{"compound": "Ti2SbS", "space_group": "R3m", "system": "neutral O interstitial, 52-atom cell", "method": "DFT-PBEsol", "mean density of states in a window of roughly ±0.4 eV centred on E_F [states/eV per atom]": 0.657}